Simulation summary

At the GGA-PBE level, Ta3Mn3B2C [P-62m] shows a bulk modulus of 299 GPa.
At the GGA-PBE level, rock salt ZrS [Fm$\bar{3}$m] shows a bulk modulus of 135 GPa.
According to r²SCAN, EuReB$_{4}$ [Cmmm] has a bulk modulus of 209 GPa.
According to GGA-PBE, W2ReB6 [Cmcm] (no spin) has a bulk modulus of 320 GPa.